Q: What does Eliashberg theory (on r²SCAN's linear response, with PBEsol's spin-orbit correction) give for CuPt2Sr2 in Immm?
A: The Sommerfeld coefficient γ in r2SCAN, with any correction for spin-orbit coupling is 4.81 mJ/(mol K²), the superconducting temperature by anisotropic Eliashberg theory in r2SCAN, with any correction for spin-orbit coupling is 0.0 K, the electron-phonon coupling λ is 0.22, the superconducting temperature by isotropic Eliashberg theory is 0.0 K, the product of λ and the phonons' mean square energy in r2SCAN, with any correction for spin-orbit coupling is 28 meV² and the logarithmic mean energy of the phonons that couple in r2SCAN, with any correction for spin-orbit coupling is 10.0 meV.

Q: What does DFT-HSE06 give for SrV4S8 in R3m?
A: The calculated least direct gap is 0.78 eV.

Q: What does DFT-r2SCAN give for KInCr2O8 in C2/m?
A: The net magnetic moment is 0.00 μB/atom.

Q: What does DFT-r2SCAN give for the (201) surface of Fe5Co4Ge in C2/m?
A: The surface energy is 2.44 J/m2.